First-principles data

monoclinic ZnBeSi₂O₆ (space group C2) | DFT (r2SCAN) | incompressibility 79 GPa
monoclinic La₂Y₂OsI₄ (space group C2/c) | DFT (r2SCAN) | magnetic moment 0.0 μ_B/atom
hexagonal LiC₃ (space group P6/mmm) | DFT (r2SCAN) | volume per atom 7 Å^3/atom
monoclinic Cd₅Te₄I₂ (space group Cm) | DFT (r2SCAN) | maximum eigenvalue of the hole effective-mass tensor 2.54 m₀ | energy separation between the highest and second-highest valence bands at the VBM k-point 0.07 eV | closest approach in energy of the next band to the lowest conduction band in the vicinity of the CBM 0.76 eV | minimum splitting between the top two valence bands near the VBM 0.00 eV